W adatom on WSi2(110) (C11b, Si/W-terminated) (ideal truncation of the bulk crystal) was studied in RPBE + transition-state theory with r2SCAN vibrations (remark: the same calculation in r2SCAN missed its lab check on pure metals' adatoms; its lowest form is W on Si's site plus Si adatom; this ideal face wouldn't be stable in equilibrium), where its log10 of the defect diffusivity along [-110] in cm²/s at 300 °C equals -21.9. The point defect V_Ir in orthorhombic IrSi (iridium monosilicide) (Pnma, orthorhombic) was studied in PBEsol + transition-state theory with r2SCAN vibrations (remark: the same calculation in r2SCAN missed its lab check on diffusion in compounds; the perfect crystal would probably distort at 0 K; a lower path may exist; the crystal distorts easily, so it may depend on the cell; an unusually small prefactor, for which the harmonic approximation is untested), where its log₁₀ of the defect's own diffusivity parallel to c (cm²/s, not multiplied by defect concentration) at 300 °C equals -29.2. the Ti adatom on Si/Ti-terminated C54 TiSi2(100) (ideal cut, with a the shortest axis and c the longest) was studied in r2SCAN + transition-state theory with r2SCAN vibrations (remark: this method missed its lab check on pure metals' adatoms; a lower path may exist; may depend on the cell's size; may not be converged with the cell's size; uses lower magnetic states in which it wasn't relaxed; this ideal face wouldn't be stable in equilibrium; the path runs obliquely to this direction), where its log10 of the defect diffusivity along [0-11] in cm²/s at 300 °C equals -18.6.